Simulation summary

Compound	Space group	System	Functional	Remark	Result	experimental value
Ti2Pd3Pt3	R-3m	1 + 1 superlattice	LDA	doubtful: the average over energy may be far from the value at the Fermi level itself, and can even change the other way	near-Fermi-level density of states (DOS, window half-width ≈ 0.4 eV) 0.750 states/eV per atom	-
BaSrCaMg	P4mm	1 + 1 superlattice	WC	-	near-Fermi-level density of states (DOS, window half-width ≈ 0.4 eV) 1.175 states/eV per atom	-
AlGa	C2/m	4 + 4 superlattice	r2SCAN	-	near-Fermi-level density of states (DOS, window half-width ≈ 0.4 eV) 0.339 states/eV per atom	-
WRh2Co	Ama2	-	PBEsol	-	near-Fermi-level density of states (DOS, window half-width ≈ 0.4 eV) 0.731 states/eV per atom; spin polarisation of the electronic states near the Fermi level -2.71 %; maximum spin magnetic moment on a single atom 0.607 μ_B	-
ZrTiMn2Co2	P-4m2	2 + 2 superlattice	r2SCAN	doubtful	near-Fermi-level density of states (DOS, window half-width ≈ 0.4 eV) 0.761 states/eV per atom; spin polarisation of the electronic states near the Fermi level -27.18 %; isotropic shear modulus μ (Hill approximation) 69.39 GPa; VRH Young's modulus 172.9 GPa; maximum spin magnetic moment on a single atom 3.027 μ_B; Poisson's ratio (Voigt–Reuss–Hill average) 0.246	-
Mo2Ni3Pt3	R-3m	1 + 1 superlattice	HSE06	-	near-Fermi-level density of states (DOS, window half-width ≈ 0.4 eV) 0.455 states/eV per atom; spin polarisation of the electronic states near the Fermi level 76.90 %	-
Ca2Rh2SiGeN2	P21/m	2 + 2 superlattice	LDA	-	near-Fermi-level density of states (DOS, window half-width ≈ 0.4 eV) 0.207 states/eV per atom	-
Zr2Ti2Mn3Rh	P4/mmm	4 + 4 superlattice	PBEsol	doubtful: it relaxed to a cell whose proportions differ from the given one's by over 8%	near-Fermi-level density of states (DOS, window half-width ≈ 0.4 eV) 0.879 states/eV per atom; spin polarisation of the electronic states near the Fermi level -29.15 %; maximum spin magnetic moment on a single atom 0.941 μ_B	-
Hf3Nb3Si2	R-3	2 + 2 superlattice	PBEsol	-	near-Fermi-level density of states (DOS, window half-width ≈ 0.4 eV) 1.011 states/eV per atom	-
A15 trivanadium silicide	Pm-3n	-	rVV10	-	near-Fermi-level density of states (DOS, window half-width ≈ 0.4 eV) 1.261 states/eV per atom	-
A15 Cr3Rh	Pm-3n	-	MS0	-	near-Fermi-level density of states (DOS, window half-width ≈ 0.4 eV) 1.303 states/eV per atom	-
SrNiPtGe	P2/m	1 + 1 superlattice	r2SCAN	-	near-Fermi-level density of states (DOS, window half-width ≈ 0.4 eV) 0.483 states/eV per atom	-
NbWC2	Pmc21	2 + 2 superlattice	mBEEF	-	near-Fermi-level density of states (DOS, window half-width ≈ 0.4 eV) 0.537 states/eV per atom	-
Ti2TaMoGeSi	P4mm	1 + 1 superlattice	vdW-DF3-opt2	-	near-Fermi-level density of states (DOS, window half-width ≈ 0.4 eV) 0.688 states/eV per atom	-
Sr2Ag2PBi	P3m1	-	PBEsol	-	near-Fermi-level density of states (DOS, window half-width ≈ 0.4 eV) 0.172 states/eV per atom	-
MgCdTe2	C2/m	-	HSE06	-	near-Fermi-level density of states (DOS, window half-width ≈ 0.4 eV) 0.193 states/eV per atom	-
Ag2BiSb	Pmma	1 + 1 superlattice	PBEsol	-	near-Fermi-level density of states (DOS, window half-width ≈ 0.4 eV) 0.425 states/eV per atom	-
ZrNbAl	P4/nmm	-	PBEsol+SOC	-	near-Fermi-level density of states (DOS, window half-width ≈ 0.4 eV) 0.889 states/eV per atom	-
Y2ScGaC	P4/mmm	-	PBEsol	-	near-Fermi-level density of states (DOS, window half-width ≈ 0.4 eV) 0.409 states/eV per atom	-
PtNi3	P63/mmc	-	r2SCAN	-	near-Fermi-level density of states (DOS, window half-width ≈ 0.4 eV) 1.149 states/eV per atom; spin polarisation of the electronic states near the Fermi level -73.19 %; maximum spin magnetic moment on a single atom 0.850 μ_B	-
Au4AgIn	Cmmm	-	WC	-	near-Fermi-level density of states (DOS, window half-width ≈ 0.4 eV) 0.300 states/eV per atom	-
TaFeNi2	P4/mmm	-	OFR2	-	near-Fermi-level density of states (DOS, window half-width ≈ 0.4 eV) 0.619 states/eV per atom; spin polarisation of the electronic states near the Fermi level -63.39 %; maximum spin magnetic moment on a single atom 1.026 μ_B	-
MnSeS	P-3m1	2 + 2 superlattice	mBEEF	-	near-Fermi-level density of states (DOS, window half-width ≈ 0.4 eV) 0.208 states/eV per atom; spin polarisation of the electronic states near the Fermi level 73.75 %; maximum spin magnetic moment on a single atom 3.332 μ_B	-
BaSrNi2Zn2Si4	C222	-	r2SCAN+rVV10	-	near-Fermi-level density of states (DOS, window half-width ≈ 0.4 eV) 0.472 states/eV per atom	-
Ti2Mo2S5Se3	Cm	-	LDA	-	near-Fermi-level density of states (DOS, window half-width ≈ 0.4 eV) 0.609 states/eV per atom	-
In4TeS	Amm2	-	HSE06	-	near-Fermi-level density of states (DOS, window half-width ≈ 0.4 eV) 0.264 states/eV per atom	-
MoP	Pnma	-	AM05	doubtful: the average over energy may be far from the value at the Fermi level itself, and can even change the other way	near-Fermi-level density of states (DOS, window half-width ≈ 0.4 eV) 0.589 states/eV per atom	-
ZrTiTe4	C2/m	-	rev-vdW-DF2	-	near-Fermi-level density of states (DOS, window half-width ≈ 0.4 eV) 0.469 states/eV per atom	-
ZnGaPO	Pmc21	-	WC	-	near-Fermi-level density of states (DOS, window half-width ≈ 0.4 eV) 0.130 states/eV per atom	-
TaNi2Pd	Pmmn	-	MS-PBEl	-	near-Fermi-level density of states (DOS, window half-width ≈ 0.4 eV) 0.595 states/eV per atom	-
CoNi	P4/nmm	4 + 4 superlattice	LDA (VWN)	-	near-Fermi-level density of states (DOS, window half-width ≈ 0.4 eV) 1.333 states/eV per atom; spin polarisation of the electronic states near the Fermi level -53.77 %; maximum spin magnetic moment on a single atom 1.628 μ_B	CoNi (Fm-3m): ordered moment = 1.8 μB (for Co, neutron diffraction)
Ni2TeSe6	P-31m	-	LDA	-	near-Fermi-level density of states (DOS, window half-width ≈ 0.4 eV) 0.550 states/eV per atom	-